* TaWSe4 [P3m1], (0001) surface: r²SCAN+D4 surface energy 0.2 J/m²
* calcite-type gallium borate: r2SCAN formation energy with respect to competing phases -28 meV/atom
* holmium titanate [Fd3̄m]: HSE06 theoretical density 7.06 g/cm3, formation energy with respect to competing phases 9 meV/atom [expt.: density 6940 kg/m³]
* La₁₆TbIr₁₅O₄₈ [P1̄], (11̄2) slab: r2SCAN (remark: may be polar) surface energy 1.5 J/m²
* Fe₄CoSb₄ [I4/m]: r2SCAN bulk modulus 64 GPa
* GaAlSe₃ [Cc], (111) slab: r²SCAN+rVV10 surface energy 0.6 J/m²
* Li2Ga2GeS6 [Fdd2], (111) surface: r2SCAN surface energy 0.4 J/m²
* Pt3Cu2Au3B [P-62m]: r2SCAN cell volume per atom 14 Å3/atom
* LiCdGaS₃ [Pnnm]: HSE06 computed smallest valence-to-conduction band separation at the same k-point 2.26 eV, computed fundamental gap including spin–orbit effects 2.25 eV
* Si₁₅C₁₇ [Pm]: r2SCAN theoretical density 3.24 g/cm3, formation energy with respect to competing phases 100 meV/atom, cohesive energy per atom 6.41 eV atom⁻¹
* sodium orthotantalate [P4₁22]: r2SCAN magnetic moment 0.0 Bohr magnetons per atom
* NaLiBe₃O₄ [I4₁/a]: DD-RSH-CAM computed E_g^dir − E_g (DD-RSH-CAM) 0.15 eV
* YCF [C2/m]: r2SCAN bulk modulus 77 GPa
* Si₁₅O₈N₁₄ [Cc]: r2SCAN theoretical density 2.80 g/cm3, formation energy with respect to competing phases 22 meV/atom, cohesive energy per atom 6.13 eV atom⁻¹
* CoCd₃ [I4/mmm]: r²SCAN+rVV10 cell volume per atom 18 Å3/atom
* Hf₂CuAl₃ [P6₃/mmc]: r2SCAN shear modulus G 97 GPa, elastic modulus (E) 233 GPa
* yttrium scandate [R3c]: r2SCAN separation between the STH level and the top of the valence band 1.44 eV, energy gain upon hole self-trapping 0.52 eV
* 4H-zinc selenide [P6₃mc]: r²SCAN+rVV10 weighted surface energy γ̄ (Wulff shape) 0.67 J/m², Wulff shape flatness 1 [expt.: ZnSe (F-43m): surface energy 0.6 J/m² ((110) face, fracture energy, fracture experiments)]
* Ca₄Cu₃Ga [Pmc2₁]: r2SCAN shear modulus G 17 GPa, elastic modulus (E) 44 GPa
* ThTiO4 [I41/a]: DD-r²SCANH with spin-orbit coupling computed band gap 6.1 eV
* Sc₂CuIn [Fm3̄m]: r2SCAN shear modulus G 40 GPa, elastic modulus (E) 104 GPa
* Na₂Pd₃P [P4₃32]: r2SCAN cell volume per atom 16 Å3/atom
* ZnAl₂SiN₄ [Pmn2₁]: HSE06 magnetic moment 0.0 Bohr magnetons per atom
* RhPd₃Bi₈ [R3̄]: r²SCAN+rVV10 shear modulus G 21 GPa, elastic modulus (E) 58 GPa